* AlGa₅N₄P₂ in P3m1, no. 156, neutral native nitrogen interstitial (Nᵢ), 36-atom cell, from the pure elements: PBE E_f 1.8 eV
* Ge3Si3N8 in P-6, neutral Si vacancy, 28-atom cell, from the pure elements: MACE-MPA-0 (machine-learned potential) E_f 11.4 eV